{"formula": "Si(100)-(2×1), with one Cl on each dimer atom", "case": "surface Si atom (bonded to Cl and 2 Si, and to O of the adsorbate; 1.9 Å below the adsorbate-free surface's top heavy atom) beside reacted acetone (inserted into a surface Si-Si bond), coverage 0.85 per nm²", "xc": "HSE06 ΔSCF on r²SCAN+rVV10 geometries", "remark": "other products may be lower", "silicon 2p3/2 ionisation energy referred to the adsorbate-free surface's vacuum level after calibration against a single measured line [eV]": 106.57, "EB(Si 2p3/2) − EB(substrate Si 2p3/2) [eV]": 1.50}
{"formula": "bare Ru(0001)", "case": "bis(cyclopentadienyl)ruthenium adsorbed on a full inhibitor layer of acetic acid (bound by AcOH → C2H3O2* + ½ H2; 7.6 per nm²), 1.57 nm² cell", "xc": "r²SCAN+rVV10", "d(C_mol···H_inh), shortest [Å]": 2.82, "vertical distance of the precursor's Ru above the undisturbed layer's highest heavy atom [Å]": 4.8, "net molecular charge in the adsorbed state (Bader partitioning) [e]": 0.01}
{"formula": "InGaZnO4 quenched into the amorphous state at 270 K ps⁻¹", "case": "O atom (bonded to 2 In and 1 Ga; 2.64 Å from the defect) at interstitial H (charge +1; as a hydroxyl; nearest metals Zn at 2.6 Å, Zn at 2.6 Å, Zn at 2.7 Å, In at 2.9 Å and Ga at 3.1 Å)", "xc": "HSE06 on r²SCAN geometries", "remark": "such values missed their lab check; a learned potential made the glass", "¹⁷O quadrupole coupling C_Q (eQV_zz/h) [MHz]": 5.29}
{"formula": "solid Ga(C4H10O)Cl3 (SMILES of C4H10O: CCOCC)", "case": "hypothetical P21/c molecular crystal with 4 formula units in the primitive cell, packing taken from the Al analog", "xc": "rev-vdW-DF2", "crystal density [g/cm³]": 1.720, "unit-cell length along the unique axis [Å]": 11.059, "frequency of the lowest optical mode at the Γ point [cm⁻¹]": 24}
{"formula": "amorphous Si3N4 surface bearing 4.3 fluorine atoms and 4.3 NH groups per square nanometer", "case": "etch step (*N)SiF3 + FNO(g) → *N(NO) + SiF4(g) (FNO breaking the last Si-N back bond; once the site has reacted with 2 HF), Si site with initial Si-F bond lengths of 1.57, 1.58 and 1.58 Å and Si-N of 1.67 Å, cleavage of the 1.67 Å bond, 1.16 nm² surface cell", "xc": "r²SCAN+rVV10", "remark": "its edge-sharing tetrahedra may be unusually reactive; one patch of a glass that a learned potential made; one site of one small amorphous model; the surface is metastable, as it has a lower form", "E_HOMO of the reacted slab (E_vac = 0, any gas product removed) [eV]": -6.36, "E_LUMO − E_vac of the slab (after the step, any gaseous product desorbed) [eV]": -3.55, "outward surface dipole change per cell from before to after the step, with any gas-phase product removed [e Å]": -0.20}
{"formula": "interstitial H in amorphous In-Ga-Zn oxide (In:Ga:Zn = 5:1:3)", "case": "charge -1, as a hydroxyl whose O is bonded to Ga at 1.84 Å, Zn at 2.14 Å, In at 2.28 Å, with the next O 1.54 Å from H", "xc": "r²SCAN", "remark": "a learned potential made the glass; this method's wavenumbers just missed their lab check", "harmonic vibrational frequency of the O-H stretch [cm⁻¹]": 2556, "O–H bond distance [Å]": 1.026, "net atomic charge of H from Bader analysis [e]": 0.64}
{"formula": "12.5 cat.% La + 6.25 cat.% Ce co-doped tetragonal Hf0.5Zr0.5O2 (P42/nmc) with compensating O vacancies on 3.12% of O sites", "case": "stress-free, Hf13Zr13La4Ce2O62 SQS supercell, one configuration", "xc": "DFT-LDA", "remark": "not checked against measurements; the tetragonal cell is distorted, and is tetragonal only on average", "shortest axis of the pseudocubic unit cell [Å]": 5.126, "bpc (apc ≤ bpc ≤ cpc) [Å]": 5.131, "max(apc, bpc, cpc) [Å]": 5.140}
{"formula": "zinc-blende SiGe", "sg": "F-43m", "case": "B on Ge's site next to interstitial O, an ordered alloy, in its lowest form at each charge", "xc": "r²SCAN", "remark": "not checked against measurements", "minimum eigenvalue of the elastic dipole tensor P(q = -1), electron chemical potential at the VBM (positive for a defect that expands the host) [eV]": -7.9, "second-largest principal value of the elastic dipole tensor Pij at q = -1 with the Fermi level at the valence band edge (positive sign for expansion) [eV]": -7.9, "elastic dipole tensor, max. principal value (q = -1, EF at VBM, > 0 for expansion) [eV]": 8.3}
{"formula": "Re2C", "sg": "No. 194", "xc": "RPBE", "remark": "not checked against measurements", "aa component of the squared intraband plasma frequency, (ħω_p,aa)² [eV²]": 24.1, "squared Drude plasma frequency (ħω_p)² along c [eV²]": 58.3}
{"formula": "a-HfO2", "case": "reaction Hf-O + HBr → Hf-Br + H-O of one molecule with one Hf-O bond, single site chosen for a low-energy product: bond length 2.08 Å, Hf under attack bound to 6 O, departing O bound to 3 Hf with angles of 111° and 139° to that bond", "xc": "r²SCAN on r²SCAN+rVV10 geometries", "remark": "the same calculation in r2SCAN+rVV10 missed its lab check on reaction energies; a learned potential made the glass; other bonds change too; the search is unsure in glasses with a metal; the molecule falls apart with no barrier", "ΔE_rxn (vs. free molecule + empty glass, negative = favourable) [eV]": 0.22}
{"formula": "cubic indium(III) oxide", "case": "arsenic at an interstitial site", "xc": "DD-RSH-CAM + a hydrogenic model with r²SCAN's band mass", "remark": "a lower state may be missing; the host's gap may be too wide; this method missed its lab check", "(3+/2+) triple donor level above the valence band [eV]": 3.45, "(3+/2+) triple donor level below the conduction band [eV]": 0.23, "(2+/+) double donor level above the valence band [eV]": 3.58, "(2+/+) double donor level below the conduction band [eV]": 0.10, "(+/0) donor level above the valence band [eV]": 3.65, "donor ionization energy (+/0) [eV]": 0.03}
{"formula": "single gas-phase pair of neutral Cl and Zn atoms", "case": "interaction energy as a fraction of the bare internuclear repulsion, lowest state identified", "xc": "scalar-relativistic r²SCAN", "remark": "not checked against measurements", "screening function at an interatomic distance of 1.8 Å": -0.000315, "screening function at an interatomic distance of 2 Å": -0.000627}
{"formula": "amorphous In-Zn oxide (In:Zn = 1:1)", "case": "O atom (bonded to 2 In and 2 Zn; 3.06 Å from the defect) at an O vacancy (charge +2; the missing O was bonded to 4 In; nearest metals In at 2.1 Å, In at 2.3 Å, In at 2.3 Å, In at 2.6 Å and Zn at 3.0 Å)", "xc": "r²SCAN", "remark": "such values missed their lab check; a learned potential made the glass", "¹⁷O quadrupole coupling C_Q (eQV_zz/h) [MHz]": 3.09, "EFG asymmetry parameter η": 0.68}
{"formula": "boron nitride", "sg": "No. 216", "case": "native boron interstitial, charge +2, spin 1/2, about C3v symmetry, nucleus: B with 4 N at 1.47 to 1.71 Å and 1 B at 1.72 Å, 1.72 Å from the atom with the most spin, mean of 3 alike", "xc": "r²SCAN on HSE06 geometries", "remark": "this charge is never the stable one; in a test radical the isotropic part was over 25% off the all-electron value", "isotropic component of the boron-11 hyperfine interaction [MHz]": -6.88, "¹¹B anisotropic hyperfine constant b (A∥ = a + 2b) [MHz]": 3.90}
{"formula": "gas-phase ion-pair formation e⁻ + TeCl(SMe) → Te(SMe)⁺ + Cl⁻ + e⁻", "xc": "B2GP-PLYP-D3(BJ)//ωB97X-D3(BJ)", "remark": "not checked against measurements; a ground state's spin is unsure", "thermochemical threshold Eth(0 K) [eV]": 7.16}
{"formula": "single gas-phase pair of neutral Rh and Sb atoms", "case": "lowest-energy state found, classical scattering from the repulsive branch, as a function of c.m. collision energy", "xc": "scalar-relativistic ωB97M-V", "remark": "not checked against measurements", "momentum-transfer cross section at 100 eV [Å²]": 5.32, "momentum-transfer cross section at 300 eV [Å²]": 3.47, "momentum-transfer cross section at 1000 eV [Å²]": 1.94, "momentum-transfer cross section at 3000 eV [Å²]": 1.06}
{"formula": "an extra Al atom in fluorosilicate glass (SiOF) with 7% F", "case": "charge 0, mean over cells", "xc": "PBEsol on r²SCAN geometries", "remark": "not checked against measurements; the glass is a bond-switching model; charge or spin leaves the guest in some cells", "diffusion barrier for 10 Å of travel starting at the global-minimum site [eV]": 2.30}
{"formula": "AlN (wurtzite), Gd content 8.33% of cation sites", "case": "(0001) epitaxial film, +2% biaxial strain, alloy modeled by one Al44Gd4N48 SQS", "xc": "r²SCAN", "remark": "the same calculation in r2SCAN+rVV10 missed its lab check", "εxx^∞ (x ⊥ c)": 4.55, "high-frequency relative permittivity ε∞ along c": 4.68}
{"formula": "amorphous multicomponent oxide with In, Ga and Zn cations in a mole ratio of 1:3:6", "case": "Zn atom (with a share of the trapped electrons; neighbours O at 1.99, 2.00 and 2.07 Å; nearest metal Zn at 2.50 Å; 1.88 Å from the defect) at an O vacancy (charge 0; the missing O was bonded to 1 Ga and 3 Zn; nearest metals Zn at 1.5 Å, Zn at 1.6 Å, Zn at 1.9 Å, Ga at 2.6 Å and Zn at 3.1 Å)", "xc": "HSE06 ΔSCF on r²SCAN geometries", "remark": "not checked against measurements; a learned potential made the glass; includes a lasting rearrangement of the glass", "Zn 2p XPS binding energy shift vs. the mean over Zn atoms in the defect-free film [eV]": -0.21}
{"formula": "In-Zn-O in the amorphous phase (In:Zn at. ratio 1:5)", "case": "O atom (bonded to 2 In and 2 Zn at 2.00 to 2.23 Å), quenched sample no. 1, free of defects", "xc": "r²SCAN with semicore states", "remark": "such values missed their lab check; a learned potential made the glass", "¹⁷O quadrupole coupling C_Q (eQV_zz/h) [MHz]": -1.52}
{"formula": "rutile TiO2", "case": "(101) film strained 25% of the way to the lattice of SnO2, space group P21/c, the ideal rutile cell's axes", "xc": "DFT-LDA", "remark": "the same calculation in PBEsol on the r2SCAN+rVV10 structure missed its lab check; its symmetry isn't settled", "aa component of the electronic dielectric tensor": 7.36, "high-frequency dielectric constant along b": 7.37, "ε∞ (E ∥ c)": 8.96}
{"formula": "gaseous MoFCl4⁺", "case": "singlet, cation of: tetrachlorofluoromolybdenum", "xc": "ωB97X-D3(BJ)", "ZPVE [eV]": 0.234, "smallest harmonic wavenumber [cm⁻¹]": 64, "largest harmonic wavenumber [cm⁻¹]": 710}
{"formula": "gas-phase dissociative electron attachment e⁻ + InMe(NEtMe) → InMe + NEtMe⁻", "xc": "r²SCAN-D4//ωB97X-D3(BJ)", "remark": "not checked against measurements", "thermochemical threshold Eth(0 K) [eV]": 0.56}
{"formula": "substrate-free (001) film of beta-Ga2O3 (C2/m) made up of 6 cationic layers", "case": "indexed on a 12.2 × 3.0 × 5.8 Å cell, 2×1 cell, with 1 × (O replaced by 2 Cl) on each face per 37 Å² cell", "xc": "r²SCAN+rVV10", "remark": "not checked against measurements", "ECN of cation layer 1 from each surface, averaged over the two sides": 4.7, "ECN of cation layer 2 from each surface, averaged over the two sides": 4.9, "ECN of cation layer 3 from each surface, averaged over the two sides": 4.9}
{"formula": "In-Zn-O in the amorphous phase (In:Zn at. ratio 1:3)", "case": "O atom (bonded to 1 In and 2 Zn; to 1 In and 3 Zn without the defect; 3.06 Å from the defect) at an O vacancy holding one H (charge +1; as H on metal; the missing O was bonded to 3 In and 1 Zn; nearest metals Zn at 2.0 Å, In at 2.1 Å, In at 2.2 Å, In at 2.7 Å and Zn at 2.8 Å)", "xc": "r²SCAN", "remark": "such values missed their lab check; a learned potential made the glass", "¹⁷O quadrupole coupling C_Q (eQV_zz/h) [MHz]": 4.63, "EFG asymmetry parameter η": 0.31}
{"formula": "alpha-Al2O3", "sg": "R-3c", "case": "C on O's site next to interstitial H, charge +1, atom: O with 1 C at 1.71 Å and 3 Al at 1.84 to 2.04 Å, 1.7 Å from the defect", "xc": "r²SCAN ΔSCF", "remark": "such values missed their lab check", "O 1s BE shift vs. pristine crystal [eV]": 1.33, "O 1s initial-state CLS vs. defect-free bulk [eV]": 2.03, "final-state contribution to the O 1s core-level shift relative to the perfect crystal [eV]": -0.70}
{"formula": "amorphous multicomponent oxide with In, Ga and Zn cations in a mole ratio of 1:1:2", "case": "O atom (bonded to 3 In and 1 Zn at 2.01 to 2.27 Å), quenched sample no. 3, free of defects", "xc": "HSE06 on r²SCAN geometries", "remark": "such values missed their lab check; a learned potential made the glass", "¹⁷O quadrupole coupling C_Q (eQV_zz/h) [MHz]": -1.82}
{"formula": "methylated amorphous SiO2 with 2.8 Si-CH3/nm² and 1.4 OH/nm² (model of SiOCH)", "case": "dichlorodimethylsilane adsorbed, cell footprint 1.45 nm²", "xc": "rev-vdW-DF2//r²SCAN+rVV10", "remark": "not checked against measurements; one patch of a glass that a learned potential made; the slab may have a lower form", "molecular adsorption energy (negative if bound) [eV]": -0.57}
{"formula": "Si2N2O", "sg": "Cmc21", "case": "Fe on Si's site, charge 0, spin 2, about C1 symmetry, nucleus: Fe with 1 O at 1.77 Å and 3 N at 1.81 to 1.88 Å, part of the defect and with the most spin", "xc": "r²SCAN on HSE06 geometries", "remark": "transition-metal guests' couplings missed their lab check; the orbital term is left out, and may be large", "isotropic component of the ⁵⁷Fe A tensor [MHz]": -11.3, "b(⁵⁷Fe) in A∥ = a + 2b [MHz]": 2.48}
{"formula": "gaseous ZnEtF", "case": "name: ethylfluorozinc", "xc": "ωB97X-D3(BJ)", "r(Zn-C) (center to ligand) [Å]": 1.926, "d(Zn–F) [Å]": 1.761, "C–Zn–F valence angle [deg]": 180}
{"formula": "the aqueous cleavage of the Si-O bond of Si(OSiH3)F2-OSiH3 (a cluster model of SiO2) by water (helped by HF)", "case": "3 further explicit waters, etchant at 1 mol/L, associative path", "xc": "r²SCAN-D4/SMD//B3LYP-D4", "remark": "this method missed its lab check", "Gibbs energy of activation at 25 °C taken as the largest increase from the reactants or any preceding minimum [kJ/mol]": 53.0, "log10 of the per-bond transition state theory rate in s⁻¹ at 25 °C in 1 M etchant": 3.5}
{"formula": "YBr(NH2)⁻ + Br dissociation channel of electron attachment to an isolated YBr2(NH2) molecule", "xc": "ωB97M-V//ωB97X-D3(BJ)", "remark": "not checked against measurements", "thermochemical threshold Eth(0 K) [eV]": 3.58}